Computed values

CuPt-ordered Ga0.5Al0.5As
functional: PBE
bulk modulus K: 64 GPa